Calculated properties

Cs$_{3}$TaSeTe$_{3}$ [R3m] | N12 | conduction-band effective mass: 0.99 mₑ
rhombohedral Zn$_2$Hg$_2$CaS$_5$ [R3m, #160] | mBJ | conduction-band effective mass: 0.28 mₑ